{"formula": "monoclinic GeSi5", "sg": "P2", "case": "In at the Ge position, 1 in every 8 substituted", "xc": "r2SCAN+rVV10+SOC", "remark": "doubtful: it includes the strain energy of another functional's geometry", "ΔE_sub [eV]": 1.29}
{"formula": "monoclinic Ba2ScBiO2Te3", "sg": "Cm", "xc": "r2SCAN", "volume [Å³/atom]": 29.0}
{"formula": "cubic HfFeRhAl", "sg": "F-43m", "case": "(110) slab, film thickness 10.8 Å", "xc": "MGGAC", "average DOS within approximately ±0.2 eV of the Fermi level [states/eV per atom]": 0.263, "spin polarization ratio near the Fermi energy [%]": -10.60, "largest on-site spin moment [μ_B]": 2.389}
{"formula": "cubic NbMo", "sg": "Fd-3m", "case": "(111) slab, film thickness 11.1 Å", "xc": "HISS", "remark": "doubtful", "average DOS within approximately ±0.2 eV of the Fermi level [states/eV per atom]": 0.635}
{"formula": "tetragonal Li2O", "sg": "P42/mnm", "case": "(001) slab, film thickness 18.4 Å", "xc": "PBEsol", "ionization potential (IP) [eV]": 4.90}
{"formula": "trigonal BaCoO2", "sg": "P3121", "case": "neutral Co vacancy defect, pure-element reservoirs, 36-atom supercell", "xc": "r2SCAN+rVV10", "remark": "doubtful: it includes the strain energy of another functional's geometry", "E_f [eV]": 0.18}
{"formula": "MnPt2Se6", "sg": "C2/m", "case": "sheet, 2 layers", "xc": "r2SCAN", "largest on-site spin moment [μ_B]": 3.351}
{"formula": "orthorhombic Sr4In2Au6Sn3Ge5", "sg": "Fmm2", "xc": "r2SCAN", "crystallographic density D_x [g/cm3]": 8.780, "average nearest-neighbor distance [Å]": 2.804, "average bond length from Sn to its 4 closest atoms [Å]": 2.787, "average bond length from Ge to its 4 closest atoms [Å]": 2.725}